Q: What does PBE+D3(BJ) give for InLi [Pm-3m] (remark: doubtful)?
A: The average band velocity magnitude at EF is 12.42 10⁵ m/s.

Task: estimate the r²SCAN result for B2 RuZr [Pm-3m] ((001)-plane biaxial strain: +3%) (remark: doubtful).
Answer: average band velocity magnitude at EF 5.904 10⁵ m/s

Q: What does LDA give for hcp magnesium metal (under 2 GPa)?
A: The average band velocity magnitude at EF is 10.70 10⁵ m/s.

Task: estimate the revPBE result for CaCuS2 [P4/mmm].
Answer: average band velocity magnitude at EF 6.744 10⁵ m/s

Task: estimate the r2SCAN+D3(BJ) result for α′-Ag3In (under 7.5 GPa).
Answer: average band velocity magnitude at EF 13.39 10⁵ m/s

Q: What does WC give for Ga3Rh [Pm-3m] (remark: doubtful)?
A: The average band velocity magnitude at EF is 4.682 10⁵ m/s.

Q: What does r²SCAN give for PtBi [P63/mmc] (on the lattice of PtSn) (remark: doubtful)?
A: The average band velocity magnitude at EF is 9.176 10⁵ m/s.

Q: What does PBE give for hcp rhenium [P63/mmc] ((10-10)-plane biaxial strain: +1.5%) (remark: doubtful)?
A: The average band velocity magnitude at EF is 4.935 10⁵ m/s.

Q: What does RPBE+D3 give for hcp cadmium metal ((10-10)-plane biaxial strain: -1.5%)?
A: The average band velocity magnitude at EF is 11.90 10⁵ m/s and the average in-plane normal stress (+ tensile, − compressive) is -0.803 GPa.

Q: What does PW91 give for titanium(II) sulfide (TiS) [P-6m2]?
A: The average band velocity magnitude at EF is 2.334 10⁵ m/s.

Task: estimate the AM05 result for L10 CuNi.
Answer: average band velocity magnitude at EF 2.838 10⁵ m/s, free-carrier plasma energy averaged over all directions 5.841 eV, free-carrier plasma energy in the ab plane 6.106 eV, unscreened plasma frequency along c 5.271 eV, ρ × λ (directional average) 6.633 10⁻¹⁶ Ω m² and in-plane ρ0 × λ (⊥ c) 5.893 10⁻¹⁶ Ω m²

Task: estimate the PBEsol result for AuCu3-type LuPd3.
Answer: average band velocity magnitude at EF 3.946 10⁵ m/s, free-carrier plasma energy averaged over all directions 4.871 eV and ρ × λ (directional average) 12.03 10⁻¹⁶ Ω m²

Q: What does WC give for L12 ScAl3 [Pm-3m] (remark: doubtful)?
A: The average band velocity magnitude at EF is 7.231 10⁵ m/s.

Task: estimate the LDA result for AsGaInN [P3m1] (remark: doubtful).
Answer: average band velocity magnitude at EF 4.643 10⁵ m/s

Task: estimate the PBEsol result for L12 GeNi3 (uniaxially strained by +2.4% along [111], zero transverse strain).
Answer: average band velocity magnitude at EF 1.610 10⁵ m/s, free-carrier plasma energy averaged over all directions 1.711 eV, free-carrier plasma energy in the ab plane 1.726 eV, unscreened plasma frequency along c 1.679 eV, ρ × λ (directional average) 26.44 10⁻¹⁶ Ω m² and in-plane ρ0 × λ (⊥ c) 25.77 10⁻¹⁶ Ω m²

Q: What does r²SCAN give for hcp Zn [P63/mmc] (remark: doubtful)?
A: The average band velocity magnitude at EF is 15.43 10⁵ m/s.

Q: What does PBE give for β-cobalt aluminide (remark: doubtful)?
A: The average band velocity magnitude at EF is 2.795 10⁵ m/s.

Task: estimate the r²SCAN result for L12 Ga3Sc [Pm-3m] ((111)-plane biaxial strain: -0.75%) (remark: doubtful).
Answer: average band velocity magnitude at EF 6.324 10⁵ m/s

Q: What does r²SCAN give for epsilon-hafnium dihydride (remark: doubtful)?
A: The average band velocity magnitude at EF is 5.437 10⁵ m/s.

Q: What does revPBE give for hexagonal close-packed tin (remark: doubtful)?
A: The average band velocity magnitude at EF is 12.53 10⁵ m/s.

Q: What does revPBE give for CuInPd2 [P-6m2] (same cell size and shape as Ag2CuIn)?
A: The average band velocity magnitude at EF is 5.930 10⁵ m/s.

Q: What does PBEsol give for L12 Pd3Ti [Pm-3m] ([001] axis strained uniaxially by +0.8%)?
A: The average band velocity magnitude at EF is 2.519 10⁵ m/s, the free-carrier plasma energy averaged over all directions is 2.621 eV, the free-carrier plasma energy in the ab plane is 2.602 eV, the unscreened plasma frequency along c is 2.658 eV, the ρ × λ (directional average) is 31.98 10⁻¹⁶ Ω m² and the in-plane ρ0 × λ (⊥ c) is 32.19 10⁻¹⁶ Ω m².

Task: estimate the AM05 result for Hf2CO [R3m] (on the lattice of Hf2CN) (remark: doubtful).
Answer: average band velocity magnitude at EF 3.396 10⁵ m/s

Task: estimate the PBEsol result for WNb [Pm-3m] (remark: doubtful).
Answer: average band velocity magnitude at EF 8.311 10⁵ m/s

Q: What does r²SCAN give for TaGe [P63/mmc] (remark: doubtful)?
A: The average band velocity magnitude at EF is 3.855 10⁵ m/s.

Q: What does PBE give for NiAs-type rhodium monotelluride (remark: doubtful)?
A: The average band velocity magnitude at EF is 4.381 10⁵ m/s.

Task: estimate the PBE+D3 result for Ag2AlCu [I-4m2] (remark: doubtful).
Answer: average band velocity magnitude at EF 10.18 10⁵ m/s

Q: What does PBEsol give for AgCu2Ru [P4/mmm] (remark: doubtful)?
A: The average band velocity magnitude at EF is 4.180 10⁵ m/s.

Q: What does PW91 give for AuCu3-type YIn3 [Pm-3m] (at 8 GPa) (remark: doubtful)?
A: The average band velocity magnitude at EF is 6.684 10⁵ m/s.

Q: What does PBE give for B2 CuPd [Pm-3m]?
A: The average band velocity magnitude at EF is 3.729 10⁵ m/s, the Hill shear modulus is 45.70 GPa, the VRH Young's modulus is 124.8 GPa, the elastic tensor component C11 is 175.5 GPa, the elastic tensor component C12 is 143.2 GPa and the elastic tensor component C44 is 88.62 GPa.

Q: What does PBEsol give for γ-CuTi-type AgTi (biaxially strained by +3% in the (001) plane, cell otherwise fixed) (remark: doubtful)?
A: The average band velocity magnitude at EF is 2.783 10⁵ m/s and the E_strained − E_unstrained is 22.96 meV atom⁻¹.

Q: What does PBEsol give for lanthanum monosulfide (LaS) [P63/mmc]?
A: The average band velocity magnitude at EF is 3.752 10⁵ m/s.